low-density a-InGaZnO4 model with ρ = 4.75 g·cm⁻³, O atom (bonded to 1 In, 1 Ga and 1 Zn; 1.98 Å from the defect) at interstitial H (charge +1; as a hydroxyl; nearest metals In at 2.6 Å, In at 2.6 Å, In at 3.0 Å, Ga at 3.0 Å and Zn at 3.3 Å) by LAK on r2SCAN geometries (remark: such values missed their lab check; a learned potential made the glass) => C_Q (e²qQ/h) of ¹⁷O -4.41 MHz
amorphous phase of In-Ga-Zn-O with 2:1:1 cation stoichiometry, O atom (bonded to 2 In, 1 Ga and 1 Zn; to 2 In and 1 Ga without the defect; 2.40 Å from the defect) at interstitial H (charge -1; as H on metal; nearest metals Ga at 1.8 Å, In at 2.0 Å, Zn at 2.5 Å, In at 3.1 Å and Ga at 3.2 Å) by LAK on r2SCAN geometries (remark: such values missed their lab check; a learned potential made the glass; usually not the lowest form at this charge) => C_Q (e²qQ/h) of ¹⁷O -2.78 MHz
amorphous In2O3, O atom (bonded to 4 In at 2.15 to 2.34 Å), defect-free, quenched sample 1 by r2SCAN with semicore states (remark: such values missed their lab check; a learned potential made the glass) => C_Q (e²qQ/h) of ¹⁷O 4.72 MHz
amorphous In-Ga-Zn oxide (In:Ga:Zn = 5:1:6), O atom (bonded to 2 In and 2 Zn; 2.88 Å from the defect) at interstitial H (charge +1; as a hydroxyl; nearest metals Zn at 2.5 Å, Zn at 2.6 Å, In at 2.6 Å, In at 2.6 Å and In at 2.8 Å) by HSE06 on r2SCAN geometries (remark: such values missed their lab check; a learned potential made the glass) => C_Q (e²qQ/h) of ¹⁷O 2.18 MHz
amorphous ternary oxide containing indium and zinc in a mole ratio of 1 to 3, O atom (bonded to 1 In and 3 Zn; 3.88 Å from the defect) at an O vacancy holding two H (charge +2; as one H on metal and a hydroxyl; the missing O was bonded to 3 In and 1 Zn; nearest metals Zn at 2.1 Å, In at 2.1 Å, In at 2.2 Å, In at 2.7 Å and Zn at 2.8 Å) by r²SCAN (remark: such values missed their lab check; a learned potential made the glass) => C_Q (e²qQ/h) of ¹⁷O -2.89 MHz, EFG asymmetry parameter η 0.76
amorphous phase of In-Ga-Zn-O with 5:1:3 cation stoichiometry, O atom (bonded to 3 In at 2.02 to 2.08 Å), quenched structure 1, no defects by r²SCAN (remark: such values missed their lab check; a learned potential made the glass) => C_Q (e²qQ/h) of ¹⁷O 4.93 MHz, EFG asymmetry parameter η 0.26
amorphous In-Ga-Zn oxide (In:Ga:Zn = 1:3:6), O atom (bonded to 1 Ga and 3 Zn; 2.80 Å from the defect) at interstitial H (charge -1; as H on metal; nearest metals Ga at 1.6 Å, Zn at 2.1 Å, In at 2.7 Å, Zn at 3.2 Å and Ga at 3.3 Å) by r²SCAN (remark: such values missed their lab check; a learned potential made the glass; usually not the lowest form at this charge; includes a lasting rearrangement of the glass) => C_Q (e²qQ/h) of ¹⁷O 2.51 MHz, EFG asymmetry parameter η 0.76
amorphous Ga-Zn oxide (Ga:Zn = 1:2), O atom (bonded to 3 Ga and 1 Zn; 2.56 Å from the defect) at an O vacancy holding two H (charge +2; as one H on metal and a hydroxyl; the missing O was bonded to 2 Ga and 1 Zn; nearest metals Ga at 1.8 Å, Ga at 1.9 Å, Zn at 2.3 Å, Zn at 2.7 Å and Zn at 3.6 Å) by HSE06 on r2SCAN geometries (remark: such values missed their lab check; a learned potential made the glass) => C_Q (e²qQ/h) of ¹⁷O -2.88 MHz
amorphous ternary oxide containing indium and zinc in a mole ratio of 2 to 1, O atom (bonded to 3 In and 1 Zn; 3.73 Å from the defect) at an O vacancy holding one H (charge +1; as H on metal; the missing O was bonded to 3 In; nearest metals In at 2.0 Å, In at 2.1 Å, In at 2.8 Å, In at 3.3 Å and In at 3.7 Å) by LAK on r2SCAN geometries (remark: such values missed their lab check; a learned potential made the glass) => C_Q (e²qQ/h) of ¹⁷O 2.31 MHz
amorphous In-Ga-Zn oxide (In:Ga:Zn = 4:1:1), O atom (bonded to 3 In and 1 Zn; 2.47 Å from the defect) at an O vacancy (charge +2; the missing O was bonded to 4 In; nearest metals In at 2.3 Å, In at 2.3 Å, In at 2.5 Å, In at 2.6 Å and Ga at 3.7 Å) by LAK on r2SCAN geometries (remark: such values missed their lab check; a learned potential made the glass) => C_Q (e²qQ/h) of ¹⁷O -2.18 MHz
amorphous ternary oxide containing gallium and zinc in a mole ratio of 1 to 1, O atom (bonded to 2 Ga and 1 Zn; 3.27 Å from the defect) at an O vacancy (charge +2; the missing O was bonded to 1 Ga and 2 Zn; nearest metals Ga at 1.8 Å, Zn at 2.1 Å, Zn at 2.2 Å, Ga at 3.2 Å and Zn at 3.5 Å) by r²SCAN (remark: such values missed their lab check; a learned potential made the glass; the sign means little, as η is near 1) => C_Q (e²qQ/h) of ¹⁷O -4.86 MHz, EFG asymmetry parameter η 0.91
amorphous phase of In-Ga-Zn-O with 1:4:1 cation stoichiometry, O atom (bonded to 2 Ga and 2 Zn; 2.40 Å from the defect) at an O vacancy holding one H (charge +1; as H on metal; the missing O was bonded to 3 Ga; nearest metals Ga at 1.8 Å, Ga at 2.0 Å, Ga at 2.2 Å, Ga at 3.1 Å and Zn at 3.1 Å) by HSE06 on r2SCAN geometries (remark: such values missed their lab check; a learned potential made the glass) => C_Q (e²qQ/h) of ¹⁷O 3.99 MHz